Calculated properties

- H₂O adsorbate on a fluorinated α-Al₂O₃(0001) slab, 15.3 bridging F atoms/nm², non-dissociative adsorption, θ = 0.73 nm⁻²: r²SCAN+rVV10 shortest non-bonded adsorbate O to surface Al distance 3.20 Å, largest O-H bond length change upon adsorption 0.001 Å